r²SCAN predicts that Ni2Al3Ge [Pn-3m] has a hyperbolic bandwidth of 0.00 eV, a C* value in CIELAB colour space of 7, a L* of 75, a redness (a*) of -1, a colour coordinate b* of -7 and a smallest eigenvalue of the plasma frequency tensor of 6.35 eV.